MACE-MPA-0 (machine-learned potential) gives Ca2AuO2Br (R-3m, #166) a volume per atom of 20.4 A^3/atom.

MS-PBEl predicts that the YbAuIn2 (001) surface (Cmcm, #63) (15.0 Å thin film) (remark: doubtful) has a density of electronic states g(E) within roughly 0.2 eV on either side of the Fermi level of 0.463 states/eV per atom.

PBEsol predicts that Fe on the Li site (Fe_Li) in alpha-dilithium oxide (substituted fraction x = 1/32) has a total spin magnetic moment of the cell of 3 μ_B and a largest atomic spin magnetic moment of 2.362 μ_B.

OFR2 gives a two-dimensional (2D) nanosheet of In3SeF7 (P3m1, #156) (number of layers: 2) (remark: doubtful) an EA of 4.40 eV.

HSE06 predicts that P substituting for O (3-fold site) in beta-B2O3 (Cmc21) (1 in 18) has a computed largest energy gap near the Fermi level of 4.605 eV, a computed occupied-unoccupied gap of 2.788 eV, a total spin magnetic moment of the cell of 1 μ_B and a largest atomic spin magnetic moment of 0.317 μ_B. In the lab, undoped B2O3 (α, hexagonal, P3121) shows a band gap of 9.0 eV.

r2SCAN+rVV10 gives Hf on the Fe site (Hf_Fe) (next to 4 Fe and 4 Si) in D03 triiron silicide (substituted fraction x = 1/24) a density of electronic states g(E) within roughly 0.4 eV on either side of the Fermi level of 0.675 states/eV per atom, a degree of spin polarisation around E_F of -43.34 %, a total spin magnetic moment of the cell of 51.08 μ_B and a largest atomic spin magnetic moment of 2.745 μ_B.

r2SCAN predicts that H4MnO2Br2 (C2/m, #12) (remark: not the ground state) has a largest atomic spin magnetic moment of 4.529 μ_B.

PBEsol+D3(BJ) gives the Ca4Ga2Al (10-11) surface (R-3m, #166) (8.7 Å thin film) a work function Φ of 2.88 eV.

PBEsol predicts that the ordered SnS0.2Te0.8 (11-20) surface (R-3m, #166) (6.6 Å thin film) has an EA of 4.14 eV.

HSE06+D3 predicts that a two-dimensional (2D) nanosheet of YZnPS (R-3m, #166) (number of layers: 2) has an EA of 4.85 eV.

GW (G0W0 from r2SCAN) gives a neutral O interstitial (O_i) in LaTl5S4 (P-1, #2) (30 atoms per supercell) a computed largest energy gap near the Fermi level of 1.852 eV and a computed occupied-unoccupied gap of 1.852 eV.

r2SCAN gives the TiCuAl2 (11-20) surface (R-3m, #166) (5.6 Å thin film) a surface energy γ of 1.30 J/m^2.

HSE06 predicts that a neutral N monovacancy (V_N) (next to 3 Ga, 1 Sc and 2 Y) in YScGa2N4 (P2/m, #10) (32-atom supercell, referenced to the pure elements) (remark: doubtful: it includes the strain energy of another functional's geometry) has an energy of formation of 2.81 eV.

PBEsol+D3 predicts that In substituting for Pb in CaPbF6 (Fm-3m) (1 in 4) (remark: doubtful: it includes the strain energy of another functional's geometry) has a substitution energy of 0.94 eV.

r2SCAN+rVV10 gives a neutral Br monovacancy (V_Br) in Cs2PoBr6 (Fm-3m, #225) (36 atoms per supercell) a total spin magnetic moment of the cell of 1 μ_B and a largest atomic spin magnetic moment of 0.357 μ_B.

r2SCAN predicts that the NbZnGa (001) surface (P4/nmm, #129) (13.6 Å thin film) has a mean nearest-neighbour distance of 2.599 Å, a geometric slab thickness excluding atomic radii of 11.80 Å and a minimum distance between any two atoms of 2.572 Å.

PET-MAD-S 1.6 (machine-learned potential) gives Pb8Bi4I3Br (R-3m, #166) a C44 of 17.05 GPa, a frequency of the highest optical mode at Γ in the computed cell of 99.40 1/cm, an E_mix (ref. Pb2BiI and Pb2BiBr, both R-3m) of 3.507 meV per atom, a Poisson's ratio ν_H in the Hill approximation of 0.320, a longitudinal sound speed in the polycrystalline material of 2.415 km s⁻¹ and a speed of sound (shear waves, polycrystal) of 1.242 km s⁻¹.

PET-OMat-S+D3(BJ) (machine-learned potential) predicts that CsRbAgP (Ama2, #40) has a Debye temperature from elastic wave velocities of 148.2 K.

rMS-RPBEl gives ScZr4Cu (P4/mmm, #123) (remark: doubtful: it includes the strain energy of another functional's geometry) a ΔH_f of -0.05 eV atom⁻¹.

r2SCAN gives the Na3VBr6 (100) surface (C2, #5) (6.7 Å thin film) a mean nearest-neighbour distance of 2.633 Å and a minimum distance between any two atoms of 2.426 Å.

OFR2 gives Ni on the Ga site (Ni_Ga) in wurtzite gallium monoarsenide (substituted fraction x = 1/18) (remark: doubtful: it includes the strain energy of another functional's geometry) a substitution energy of 1.51 eV.

r2SCAN+D3(BJ) gives a neutral Y antisite on the Ag site (Y_Ag) in BaYAgSSe2 (Cmcm, #63) (36 atoms per supercell) (remark: doubtful: the moment doesn't fit the electron count, so bands are partly filled on this k-mesh) a total spin magnetic moment of the cell of 1.25 μ_B and a largest atomic spin magnetic moment of 0.245 μ_B.

BEEF-vdW gives Mo2ZnO4 (P-1) a density of electronic states g(E) within roughly 0.4 eV on either side of the Fermi level of 0.340 states/eV per atom.

PET-OMat-S+D3(BJ) (machine-learned potential) gives the InGa2AlSe6 (001) surface (C2/c, #15) (9.8 Å thin film) a surface energy γ of 0.46 J/m^2.

LDA predicts that Pb at a substitutional site (Pb_Al) in hexagonal close-packed aluminium (substituted fraction x = 1/48) has a density of electronic states g(E) within roughly 0.4 eV on either side of the Fermi level of 0.446 states/eV per atom.

PBEsol predicts that a neutral Nb monovacancy (V_Nb) (site 1 of 3) in Nb5C2 (P-1, #2) (28 atoms per supercell) has a density of electronic states g(E) within roughly 0.4 eV on either side of the Fermi level of 0.697 states/eV per atom.

r2SCAN predicts that Ta on the Hf site (Ta_Hf) in tetragonal perovskite strontium hafnium oxide (25% Ta doping) (remark: doubtful) has a doped-site bond distance d_avg, averaged over the 6 nearest neighbours of 2.018 Å.

HSE06 gives the TiIr2RhAl4 (11-20) surface (R-3m, #166) (10.7 Å thin film) (remark: not the ground state; doubtful: it includes the strain energy of another functional's geometry) a surface energy γ of 1.76 J/m^2.

TM gives the YTlSSe (11-20) surface (P6_3mc, #186) (6.0 Å thin film) an ionization potential (IP) of 4.34 eV.

r2SCAN gives the MgPd6Ga8 (0001) surface (R-3, #148) (10.3 Å thin film) a work function Φ of 4.52 eV.

PBEsol+SOC gives the CeNiZn (10-10) surface (P-62m, #189) (5.9 Å thin film) a density of electronic states g(E) within roughly 0.2 eV on either side of the Fermi level of 2.800 states/eV per atom, a largest atomic spin magnetic moment of 0.735 μ_B and a largest single-atom μ_orb (magnitude) of 0.776 μ_B.

rev-vdW-DF2 gives ThCr2Si2-type BaRh2As2 a density of electronic states g(E) within roughly 0.4 eV on either side of the Fermi level of 0.696 states/eV per atom.